formula, space group, system, method, energy of substitution [eV]
rock-salt LiCl, Fm-3m, "Se substituting for Cl, 1 in 27", DFT-PBEsol, 3.61